DFT results

formula  symmetry  system  method  remark  valence band maximum below the vacuum level [eV]
AlGeTe₃  -  2D sheet  r2SCAN+D3(BJ)  -  5.57
AlAgS₂  Pna2₁  (010) facet, 11.8 Å thick film  HISS  -  7.22
LaCsTe₂  R3̄m  (112̄0) facet, 9.4 Å thick film  HSE06  -  4.70
Sn₅MgTe₆  C2/m  (010) facet, 13.2 Å thick film  HSE06  -  4.79
AuYSi  P6₃mc  (112̄0) facet, 4.3 Å thick film  r2SCAN  -  4.28
GaB2P2Sb  P3m1  (11-20) surface, 9.0 Å film  LDA  -  5.08
chalcopyrite BeGeN₂  -  (110) facet, 8.9 Å thick film  OFR2  -  5.86
Zr₂N₂S  P3̄m1  (112̄0) facet, 7.2 Å thick film  TPSS  -  4.20
Mg₃Se₂Te  Cc  (010) facet, 19.4 Å thick film  PBEsol  -  6.08
Ba₂Li₂PSb  P6̄m2  (112̄0) facet, 9.4 Å thick film  PBEsol  -  2.99
BiCuCa  -  (110)-cut slab, around 9 angstroms thick, outermost calcium swapped out for magnesium  r2SCAN  -  4.07
YbZn2As2  P-3m1  (11-20) surface, 8.3 Å film  PBEsol  -  3.54
TlLiSe₂  I4̄2d  (110) facet, 6.3 Å thick film  r2SCAN  -  5.92
MoVO₅  Cm  (010) facet, 3.7 Å thick film  r2SCAN  -  5.92
orthorhombic perovskite ScYO₃  -  (001) facet, 10.8 Å thick film  HSE12  -  6.79
SnZrSe₄  -  2D sheet  TM  doubtful  5.50
Cd₄MgS₅  R3m  (112̄0) facet, 6.2 Å thick film  r2SCAN  -  6.16
BiCaO₂I  I4mm  (100) facet, 4.0 Å thick film  HISS+SOC  -  6.31
Ag₃LiCl₄  I4̄2m  (100) facet, 5.8 Å thick film  r2SCAN  -  7.23
LuPO4  I41/a  (001) surface, 5.5 Å film  HLE16  -  9.03
Cs₃H₂F  I4/mmm  (100) facet, 10.8 Å thick film  HLE17  -  3.93
Zn₂MgS₂Se  Imm2  (100) facet, 11.7 Å thick film  r2SCAN  -  6.20
scheelite-type MoCaO₄  -  (001) facet, 5.7 Å thick film  PBEsol  -  7.36
Hg₂SeTe  I4̄2d  (110) facet, 9.0 Å thick film  HSE06  -  5.57